DFT results

| formula | case | method | remark | spin population summed over all Ca atoms [electrons] | spin population summed over all In atoms [electrons] | spin population summed over all O atoms [electrons] |
|---|---|---|---|---|---|---|
| bixbyite In2O3 | point defect Ca_In, S = 1/2 center of charge 0 and roughly C1 symmetry, on the In site coordinated by 6 O at 2.18 Å on average | PBEsol on HSE06 geometries | a lower, rearranged state exists | 0.00 | -0.01 | 1.02 |